{"compound": "monoclinic HfO2", "space_group": "P21/c", "system": "Sc on Hf's site next to interstitial Cu, charge +1, spin 1/2, about C1 symmetry, nucleus: Sc with 7 O at 2.05 to 2.33 Å and 1 Cu at 2.51 Å, part of the defect, 2.51 Å from the atom with the most spin", "method": "HSE06", "remark": "not checked against measurements", "e²qQ/h of ⁴⁵Sc [MHz]": 11.4, "asymmetry of the EFG tensor": 0.26}
{"compound": "ordered Hf0.5Zr0.5O2", "space_group": "Pc, monoclinic", "system": "H-Sc pair (H_i–Sc_Hf), polar orthorhombic phase, Hf and Zr in alternate (001) planes, charge +1, spin 1/2, about C1 symmetry, nucleus: Sc with 7 O at 2.05 to 2.32 Å and 1 H at 2.28 Å, part of the defect, 2.15 Å from the atom with the most spin", "method": "DD-PBE0 on HSE06 geometries", "remark": "not checked against measurements", "e²qQ/h of ⁴⁵Sc [MHz]": -16.1}
{"compound": "wurtzite gallium mononitride", "space_group": "P63mc, hexagonal", "system": "Sc-Ca pair (Sc_Ga–Ca_Ga), charge 0, spin 1/2, about C1 symmetry, nucleus: Sc with 4 N at 2.01 to 2.08 Å, part of the defect, 4.9 Å from the atom with the most spin", "method": "HSE06", "remark": "not checked against measurements", "e²qQ/h of ⁴⁵Sc [MHz]": 8.92, "asymmetry of the EFG tensor": 0.78}
{"compound": "4H-carborundum", "system": "Sc-P pair (Sc_Si–P_C), 4H polytype, charge +1, spin 1/2, on the quasi-cubic site of C and the quasi-cubic site of Si, about Cs symmetry, nucleus: Sc with 4 C at 2.07 to 2.37 Å and 1 P at 2.43 Å, part of the defect, 2.14 Å from the atom with the most spin", "method": "HSE06", "remark": "not checked against measurements", "e²qQ/h of ⁴⁵Sc [MHz]": 15.6, "asymmetry of the EFG tensor": 0.61}
{"compound": "corundum (aluminum(III) oxide)", "system": "Sc-on-Al substitution (Sc_Al), charge -1, spin 1/2, about C1 symmetry, nucleus: Sc with 6 O at 2.04 to 2.19 Å, part of the defect and with the most spin", "method": "DD-PBE0 on HSE06 geometries", "remark": "not checked against measurements", "e²qQ/h of ⁴⁵Sc [MHz]": 10.3}
{"compound": "baddeleyite (zirconium(IV) oxide)", "system": "Y-Sc pair (Y_Zr–Sc_Zr), charge -1, spin 1/2, about C1 symmetry, nucleus: Sc with 7 O at 2.08 to 2.28 Å, part of the defect, 2.15 Å from the atom with the most spin", "method": "PBEsol on HSE06 geometries", "remark": "not checked against measurements; this charge is never the stable one", "e²qQ/h of ⁴⁵Sc [MHz]": 5.78}
{"compound": "wurtzite AlN", "space_group": "P63mc", "system": "Sc on Al's site next to a vacancy of Al, charge 0, spin 3/2, about Cs symmetry, nucleus: Sc with 4 N at 2.00 to 2.11 Å, part of the defect, 4.44 Å from the atom with the most spin", "method": "r2SCAN on HSE06 geometries", "remark": "not checked against measurements", "e²qQ/h of ⁴⁵Sc [MHz]": -18.6}